Simulation summary

Task: estimate the LAK on r2SCAN geometries result for an O atom (bonded to 2 In and 2 Zn; 3.89 Å from the defect) at interstitial H (charge -1; as a hydroxyl; nearest metals Zn at 2.5 Å, Zn at 2.6 Å, Zn at 2.7 Å, In at 2.9 Å and Zn at 3.2 Å) in amorphous InZnO_x (In/Zn = 1/1) (remark: such values missed their lab check; a learned potential made the glass; it may ionize in a larger cell; metals trap two of the electrons, and in HSE06 such forms are almost never as stable as charge +1).
Answer: ¹⁷O NMR quadrupolar coupling parameter C_Q -1.41 MHz

Q: What does HSE06 on r2SCAN geometries give for a Zn atom (bonded to 4 O; 3.11 Å from the defect) at interstitial H (charge -1; as a hydroxyl; nearest metals Zn at 2.2 Å, Zn at 2.4 Å, Zn at 2.5 Å, Zn at 2.5 Å and Zn at 2.6 Å) in amorphous InZnO_x (In/Zn = 1/2) (remark: such values missed their lab check; a learned potential made the glass; it may ionize in a larger cell; metals trap two of the electrons, and in HSE06 such forms are almost never as stable as charge +1; includes a lasting rearrangement of the glass)?
A: The electric quadrupole interaction constant C_Q(⁶⁷Zn) is 41.1 MHz.

Task: estimate the ωB97M-V/SMD//B3LYP-D4 result for the aqueous cleavage of the Si-N bond of Si(OH)3-NHSiH3 (a cluster model of silicon nitride) by H3PO4 with H3O⁺ (3 further explicit waters, etchant at 1 mol/L, its parts already together, associative path) (remark: this method missed its lab check).
Answer: reactant-complex free energy at 25 °C, referenced to the free reactants 15.5 kJ/mol, Gibbs free energy change at 25 °C from the separated reactants to transition state 1 (Si-O bond-forming step) 40.2 kJ/mol, free energy of the adduct intermediate relative to the isolated reactants at 25 °C 4.8 kJ/mol, ΔG_TS2 relative to the free reactants (Si-N breaking, T = 25 °C) 17.9 kJ/mol and G(product complex) − G(separated reactants) at 25 °C -42.9 kJ/mol

Task: estimate the r2SCAN+rVV10 result for the reaction N(surface) + 3 HBr(g) → 3 Br(surface) + NH3(g) on rearranged clean β-Si3N4(0001) following N → 3 Br substitution at 2.7 sites/nm² (1.50 nm² surface cell) (remark: not checked against measurements; a rebuilt layer, which a real surface needn't reach; its edge-sharing tetrahedra may be unusually reactive).
Answer: mean energy of reaction for building up this coverage from zero -5.04 eV and incremental reaction energy, averaged from 2.0 per nm² up to this coverage 2.10 eV

Q: What does DFT (r2SCAN) give for an In atom (bonded to 6 O; 3.39 Å from the defect) at interstitial H (charge +1; as a hydroxyl; nearest metals Ga at 2.3 Å, Ga at 2.5 Å, Ga at 2.5 Å, Ga at 2.7 Å and Ga at 3.2 Å) in amorphous InGaO_x (In/Ga = 1/5) (remark: not checked against measurements; a learned potential made the glass; without the cell's charged background, about 0.2 eV higher per unit of positive charge; with the core hole its sign may differ)?
A: The initial-state indium 1s core-electron binding energy minus its mean value in the film without defects is -0.28 eV and the In 1s binding energy shift without final-state effects, relative to the same atom in the absence of the defect is 0.03 eV.

Q: What does rev-vdW-DF2 give for the reaction Rh(acac)(cod)* → Rh(cyclo[CH2CH2CHCHCH2CHCHCH])(acac)* + H* on Rh(211) precovered with 7.9 NH per nm² (1.78 nm² cell, acac: acetylacetonate, cod: 1,5-cyclooctadiene) (remark: this method missed its lab check on clean surfaces' barriers; the surface itself rearranges; the clean surface was searched harder than the layer; it binds differently on the clean surface)?
A: The ΔΔE_TS (covered − clean, each vs. gas phase) is 3.16 eV.

Task: estimate the HISS + one-dimensional multiphonon theory with HSE06 coupling result for Ir incorporated on the Al sublattice (Ir_Al) in AlN (net spin moment: 2 μB for charge 0, 3 μB for charge -1) (remark: depends on where the coupling is taken; such values missed their lab check badly, and real capture can be far faster).
Answer: σn (direct multiphonon, 300 K, q = 0) 8.8e-22 cm²

Task: estimate the DD-PBE0 on HSE06 geometries result for In on Ga's site next to Li on Ga's site in β-Ga2O3 in C2/m (charge -1, spin 1/2, on the Ga site with 4 O at a mean 1.84 Å and the Ga site with 6 O at a mean 2.00 Å, about C1 symmetry, nucleus: Ga with 6 O at 1.84 to 2.12 Å, 4.21 Å from the atom with the most spin) (remark: the isotropic part lacks core polarization).
Answer: isotropic hf interaction constant a of ⁶⁹Ga -6.54 MHz and axial hyperfine coupling constant b of ⁶⁹Ga (with A∥ = a + 2b) 0.36 MHz

Task: estimate the LAK on r2SCAN geometries result for an H atom (of a hydroxyl; nearest O at 0.974 and 2.15 Å; its O has Zn at 1.97 Å (which has 4 O), In at 2.10 Å (5 O)) at an O vacancy holding two H (charge +2; as one H on metal and a hydroxyl; the missing O was bonded to 3 In and 1 Zn; nearest metals Zn at 1.9 Å, In at 2.1 Å, In at 2.2 Å, Ga at 3.7 Å and In at 3.8 Å) in amorphous In-Ga-Zn oxide (In:Ga:Zn = 2:1:2) (remark: such values missed their lab check, which had only other elements; a learned potential made the glass).
Answer: NQCC C_Q for ²H 0.274 MHz and η (EFG) 0.07

Task: estimate the PBEsol on HSE06 geometries result for a complex of vanadium incorporated on the Si sublattice and B incorporated on the C sublattice in 4H-SiC (4H polytype, charge -1, spin 1/2, on the quasi-cubic site of C and the quasi-cubic site of Si, about Cs symmetry, nucleus: C with 3 Si at 1.85 to 1.87 Å and 1 V at 1.97 Å, 1.97 Å from the atom with the most spin) (remark: a mean over unlike nuclei or directions; sensitive to the k-mesh).
Answer: isotropic HFCC for ¹³C -14.1 MHz, anisotropic ¹³C HFC A_aniso (A∥ = A_iso + 2A_aniso) -0.74 MHz and integrated spin magnetization in the atom's Voronoi volume 0.003 electrons

Q: What does PBEsol on r2SCAN geometries give for Ga diffusing by the vacancy mechanism in TiSi in Pnma, #62 (Si-site substitution plus Si vacancy, b < c < a cell convention, element-rich limits at the elemental phases or spontaneous vacancy onset, ignoring other compounds) (remark: the same calculation in r2SCAN missed its lab check; diffusion in real samples may be far faster)?
A: The Ea for diffusion, equilibrium cv, Ti-rich is 4.20 eV and the Ea for diffusion, equilibrium cv, Si-rich is 5.91 eV.

Q: What does r2SCAN+rVV10 on rescaled rev-vdW-DF2 geometries give for Pd in place of one Ni atom 1.4 Å below the Al-terminated NiAl(100) surface (remark: the same calculation in rev-vdW-DF2 missed its lab check on pure metals; the clean slab may be magnetic)?
A: The substitution energy of Pd for Ni relative to solid Pd and ferromagnetic bulk Ni is -0.18 eV.